Calculated properties

## AlH3(N(CH3)3) adsorbed on Al/Ni-terminated NiAl(110) precovered with 3.0 Me-amd per nm², 1.64 nm² cell, Me-amd: N,N'-dimethylacetamidinate
rev-vdW-DF2 results
Al-N bond length within the adsorbate: 2.06 Å
C-N bond length within the adsorbate: 1.48 Å
Al-H bond length within the adsorbate: 1.61 Å